First-principles data

gaseous WOCl (name: chlorooxotungsten) was studied in ωB97M-V//ωB97X-D3(BJ), where its W 6s contribution to the hole orbital after ionisation without geometry relaxation equals 43 %, its W 5d contribution to the hole orbital after ionisation without geometry relaxation equals 36 %, its O 2p contribution to the hole orbital after ionisation without geometry relaxation equals 10 %, its Cl 3p contribution to the hole orbital after ionisation without geometry relaxation equals 5 %, its proportion of the orbital losing an electron on vertical ionization that is not described by the free atoms' occupied shells equals 6 % and its root-mean-square (RMS) radius of the orbital from which the electron is removed in vertical ionization equals 1.6 angstrom.
Within DD-r2SCAN, a substitutional Sn dopant adjacent to the H interstitial (Sn_Si–H_i) in diamond cubic Si (net spin 0 μB at charge +1 and 1 μB at charge 0, in a metastable form at charge +1) (remark: one charge is never the lowest (negative U)) is found to have a configuration-coordinate difference ΔQ between the q = +1 and q = 0 equilibrium geometries of 1.74 amu^½ Å and a maximum atomic displacement between charge states +1 and 0 of 0.14 angstrom.
Within LDA on r2SCAN geometries, the I_2 stacking fault on (0001) in GaN (P63mc) (with 2×10²⁰ free holes per cm³) (remark: not checked against measurements) is found to have a fault energy per unit area of 39.8 mJ/m².
Within r2SCAN + dilute-defect thermodynamics, Si on Ru's site in RuSi (Pm-3m) (remark: not checked against measurements) is found to have an effective formation energy at 300 °C in the stoichiometric crystal of 3.04 eV, an effective formation energy at 300 °C with 0.2 at.% excess Ru of 3.93 eV and an effective formation energy at 300 °C with 0.2 at.% excess Si of 2.15 eV.